Crystal, System, Functional, Remark, Result
amorphous indium zinc oxide with an atomic In:Zn ratio of 1:2, O atom (of those within 4 Å) whose 1s level changes most at an O vacancy (charge +2), r2SCAN with a full core hole, such values missed their lab check; a learned potential made the glass; some sites aren't minima in HSE06; some sites include a lasting rearrangement of the glass, "shift of the centroid of the O K-edge absorption (relative to the same atom without the defect, mean over 31 sites) -0.16 eV; shift of the centroid of the O K-edge absorption (relative to the same atom without the defect, lowest of 31 sites) -0.67 eV; shift of the centroid of the O K-edge absorption (relative to the same atom without the defect, highest of 31 sites) 0.17 eV; scatter (1σ) of the shift of the centroid of the O K-edge absorption (over 31 sites) 0.21 eV; shift of the centroid of the O K-edge absorption (relative to the same atom without the defect, mean over the 3 sites where it's bonded to 2 In and 1 Zn) 0.02 eV; shift of the centroid of the O K-edge absorption (relative to the same atom without the defect, mean over the 8 sites where it's bonded to 2 In and 2 Zn) -0.15 eV"
amorphous In-Ga oxide (In:Ga = 1:1), hydroxyl's O at interstitial H (charge +1), LAK with a full core hole on r2SCAN geometries, such values missed their lab check; a learned potential made the glass; some sites include a lasting rearrangement of the glass, "shift of the centroid of the O K-edge absorption (relative to the same atom without the defect, mean over the 5 sites where it's bonded to 3 In) 1.03 eV; shift of the centroid of the O K-edge absorption (relative to the same atom without the defect, mean over the 9 sites where it's bonded to 1 In and 1 Ga) 1.13 eV"